* RuTiV$_{2}$ [F-43m, cubic], (110) surface plane, 6.4 Å thick film: mTASK N(E) within ~0.2 eV of E$_{F}$ 1.250 states/eV per atom